| formula | symmetry | case | method | remark | result |
|---|---|---|---|---|---|
| β-Si3N4(0001) with 6.0 NH2 and 6.0 NH per nm² | - | band of the symmetric N-H stretch of NH2 bonded to Hf (3 modes per cell) at the reacting site before the step N-H* + N-Hf(NH2)3* → (N)2Hf(NH2)2* + NH3 (earlier: HfCl4 binds at N-H and loses Cl as HCl, then NH3 replaces the grafted group's Cl with NH2, releasing HCl (three times)), 1.5 nm² cell | r2SCAN+rVV10 | such values missed their lab check in r2SCAN+rVV10 | harmonic wavenumber (intensity-weighted mean) 3476 cm-1; anharmonic wavenumber (Morse estimate) 3317 cm-1; harmonic wavenumber with D in place of H 2514 cm-1 |
| α-cristobalite SiO2(101) surface with 4.9 single silanol groups per nm² | - | band of the symmetric N-C stretch of CH3 bonded to N (one mode per cell) at the reacting site before the step O-Hf(C5H5)(NMe2)(OH)* + H2O → O-Hf(C5H5)(OH)2* + HNMe2 (earlier: HfCp(NMe2)3 binds at O-H and loses NMe2 as HNMe2, then H2O replaces the grafted group's NMe2 with OH, releasing HNMe2), cell area 1.6 nm² | r2SCAN+rVV10 | such values missed their lab check in r2SCAN+rVV10 | harmonic wavenumber 965 cm-1; harmonic wavenumber with D in place of H 836 cm-1 |
| hydroxyl-covered (0001) face of alpha-Al2O3 with 15.3 bridged OH groups/nm² | - | band of the O-H stretch of hydrogen-bonded OH bonded to two Al and Hf (2 modes per cell) at the reacting site before the step O-H* + O-Hf(OH)3* → (O)2Hf(OH)2* + H2O (earlier: HfCl4 binds at O-H and loses Cl as HCl, then H2O replaces the grafted group's Cl with OH, releasing HCl (three times)), cell area 1.4 nm² | rev-vdW-DF2 | such values missed their lab check in r2SCAN+rVV10 | harmonic wavenumber (intensity-weighted mean) 3274 cm-1 |
| pristine m-ZrO2(-111) surface | - | band of the Zr-O stretch of O bonded to Mo and Zr (mixed with the Mo-O stretch of O bonded to Mo and three Zr; Mo-Cl stretch of Cl bonded to Mo; one mode per cell) at the reacting site after the step MoO2Cl2 → MoO2Cl* + Cl*, cell area 1.3 nm² | rev-vdW-DF2 | such values missed their lab check in r2SCAN+rVV10; the product may have lower forms | harmonic wavenumber 465 cm-1 |
| hydroxyl-terminated monoclinic HfO2(-111) with 2.3 terminal and 2.3 bridged OH per nm² | - | band of the O-H stretch of OH bonded to Hf and Ru (one mode per cell) at the reacting site after the step O-H* + Ru(EtCp)(dmpd) → O-Ru(EtCp)* + Hdmpd (dmpd = 2,4-dimethylpentadienyl), cell area 1.3 nm² | PBEsol | such values missed their lab check in r2SCAN+rVV10; the product may have lower forms | harmonic wavenumber 3718 cm-1 |
| wurtzite aluminium nitride | P63mc | nearest-neighbor N(i)–N(i) pair, charge +1, C1 symmetry, local vibrational mode: the highest of 3, shared by the defect's N and N | RPBE at r2SCAN's lattice | - | harmonic wavenumber 1265 cm-1 |
| amorphous InGaZnO4 slab bearing 6.9 OH per square nanometer of surface | - | band of the symmetric Al-C stretch of CH3 bonded to Al (mixed with the rock of CH3 bonded to Al; one mode per cell) at the reacting site after the step O-H* + AlMe3 → O-AlMe2* + CH4, cell area 1.2 nm² | rev-vdW-DF2 | such values missed their lab check in r2SCAN+rVV10; one small patch, and a learned potential made the glass; the product may have lower forms | harmonic wavenumber 574 cm-1 |
| clean Si(111)-2 × 2 bearing adatoms | - | band of the Si-H stretch of SiH bonded to three Si (mixed with the antisymmetric Ge-H stretch of GeH3 bonded to Si; one mode per cell) at the reacting site after the step GeH4(g) → GeH3* + H* (at an adatom and the nearest rest atom (bare Si and bare Si)), cell area 1.5 nm² | rev-vdW-DF2 | the product may have lower forms | harmonic wavenumber 2072 cm-1 |
| bare Mo(110) | - | band of the symmetric C-H stretch of CH2 bonded to C and Zn (one mode per cell) at the reacting site after the step ZnEt2 → ZnEt* + Et*, 1.1 nm² cell | rev-vdW-DF2 | such values missed their lab check in r2SCAN+rVV10; the product may have lower forms | harmonic wavenumber 2923 cm-1 |
| zincblende Si0.5Ge0.5 | - | nearest-neighbor Va(Si)–B(Si) pair, an ordered alloy, charge 0, Cs symmetry, local vibrational mode: the highest of 3 | PBEsol at r2SCAN's lattice | the cell may be too small; may depend on the cell's size and k-points | harmonic wavenumber 563 cm-1 |
| clean Ru(0001) | - | band of the in-plane vibration of H bonded to three Ru (mixed with the bend of NH bonded to three Ru; 2 modes per cell) at the reacting site after the step NH2* → NH* + H* (earlier: NH2 is adsorbed alone), cell area 1.0 nm² | rev-vdW-DF2 | such values missed their lab check in r2SCAN+rVV10; the product may have lower forms | harmonic wavenumber (intensity-weighted mean) 712 cm-1 |
| 4H-carborundum | - | substitutional vanadium on the silicon site neighboring substitutional phosphorus on the silicon site, 4H polytype, charge 0, C1 symmetry, local vibrational mode: the only one, mostly of atoms other than the defect's P, in a phonon gap | PBEsol at r2SCAN's lattice | its lab check passed, but had no case like this | harmonic wavenumber 656 cm-1 |